{"compound": "alpha-O₄Sr₂V(100)", "method": "DFT-r2SCAN", "remark": "on (100), C next to Sr, H to O and Sr", "ΔE‡_diss from CH₄(g) (r²SCAN) [eV]": 0.646, "dissociation barrier of adsorbed CH₄ (r2SCAN) [eV]": 0.87, "transition-state energy E_TS for dissociative adsorption of CH₄ (r²SCAN) [eV]": 0.65}